Computed values

## FeNi3Ga12 (Amm2)
PBEsol results
heat of formation: -0.25 eV/atom

## Ag3Ga2 (R-3)
PBEsol results
heat of formation: 0.02 eV/atom

## Sr3Al2SnO9 (P-3m1)
r2SCAN+D3(BJ) results
heat of formation: -2.77 eV/atom

## Ni5AsTe2 (I4/mmm)
r2SCAN+D3(BJ) results
heat of formation: -0.20 eV/atom

## MgZnS2 (Pnma)
SevenNet-0 (machine-learned potential) results
heat of formation: -1.05 eV/atom

## Ta2Ru3Rh3 (Pm)
PBEsol results
heat of formation: -0.38 eV/atom

## AgCuZnGeTe4 (I-4)
HSE06 results
heat of formation: -0.28 eV/atom

## NaFeP (P4/nmm)
WC results
remark: doubtful: it includes the strain energy of another functional's geometry
heat of formation: -0.52 eV/atom